formula, space group, expt., theory, enthalpy of formation [eV/atom]
orthorhombic hafnium oxide (HfO2), Pca21, "HfO2 (monoclinic, P21/c): formation enthalpy -1144.7 kJ/mol (298 K)", rVV10, -3.76